the reaction Si2Cl6* → 2 SiCl3* on Si-terminated IrSi(011) (axes b < a < c) precovered with 19.1 Ir per nm², 1.57 nm² cell by rev-vdW-DF2 (remark: this method missed its lab check on clean surfaces' barriers; DFT didn't follow the whole path; the saddle is mainly another motion than the bond's breaking; it binds differently on the clean surface; the clean surface's value is doubtful) → energy of the transition state less that on the clean surface, both relative to the gas -0.40 eV
β-silicon nitride, interstitial Ag (Ag_i), charge -2, spin 1/2, about Cs symmetry, nucleus: N with 4 Si at 1.75 to 1.93 Å, 1.92 Å from the atom with the most spin by r2SCAN on HSE06 geometries (remark: this charge is never the stable one) → quadrupole coupling eQVzz/h of ¹⁴N -0.99 MHz, net spin on the atom (in its Voronoi cell) 0.092 electrons